Computed values

Within SevenNet-l3i5 (machine-learned potential), Ag12NiIn3 in P4/mmm is found to have a B0 of 87 GPa.
SrCuO6I in P-31c was studied in MACE-MPA-0 (machine-learned potential), where its B0 equals 79 GPa.
Within r²SCAN, Mg2Hg3Te5 in I-4m2 is found to have a B0 of 39 GPa.
Within SevenNet-0 (machine-learned potential), BaZn3Si in P4/nmm (remark: doubtful: it relaxed to a cell whose proportions differ from the given one's by over 8%) is found to have a B0 of 40 GPa.
Ni2Fe2Co3 in R3m was studied in SevenNet-0 (machine-learned potential), where its B0 equals 175 GPa.
BaYLiSSe2 in Cmcm was studied in SevenNet-l3i5+D3(BJ) (machine-learned potential), where its B0 equals 48 GPa.
Within PET-OMat-S (machine-learned potential), Ta4Ga3Al in Pmm2 is found to have a B0 of 158 GPa.
PtCu8 in I4/mmm was studied in PET-OMat-S (machine-learned potential), where its B0 equals 153 GPa.
MgYIr4 in F-43m was studied in GGA-PBEsol, where its B0 equals 216 GPa.
L12 VPt3 was studied in SOGGA, where its B0 equals 285 GPa.
C6H8FNS2 in P41 was studied in SevenNet-0+D3(BJ) (machine-learned potential), where its B0 equals 11 GPa.
Within r²SCAN, V4PbC2As in P-6m2 (at the lattice parameters of V4GaC2As) is found to have a B0 of 262 GPa.
Ta10Si6C in P-31m was studied in PET-OMat-S (machine-learned potential), where its B0 equals 210 GPa.
Within PET-OMat-S (machine-learned potential), CoCu2Sn4 in C2/m is found to have a B0 of 80 GPa.
Ag2CaGe in Fm-3m was studied in vdW-DF-C09, where its B0 equals 73 GPa.
Within PET-OMat-S (machine-learned potential), K2AuLiTe2 in C2/m is found to have a B0 of 12 GPa.
Ca2Pd3Ga in R-3m was studied in GGA-PBEsol, where its B0 equals 99 GPa.
Within PET-OMAD-S (machine-learned potential), RbNiO6I in P312 is found to have a B0 of 56 GPa.
Within MACE-MPA-0 (machine-learned potential), HfTaV2O6 in R3 (remark: not the ground state) is found to have a B0 of 182 GPa.
Within SevenNet-0 (machine-learned potential), ScZrTaO6 in P-31c (at the lattice parameters of ScTiTaO6) is found to have a B0 of 216 GPa.
Within r²SCAN, MgSb2 in Cmce is found to have a B0 of 43 GPa.
Ti6CoAu in I4/mmm was studied in SevenNet-l3i5 (machine-learned potential) (remark: doubtful: it relaxed to a cell whose proportions differ from the given one's by over 8%), where its B0 equals 124 GPa.
Ca3Ag2In in P4/mmm was studied in PET-OMat-S (machine-learned potential), where its B0 equals 35 GPa.
Y3N2 in R-3m was studied in MACE-MPA-0 (machine-learned potential) (remark: doubtful: the cell is unstable against strain in DFT), where its B0 equals 79 GPa.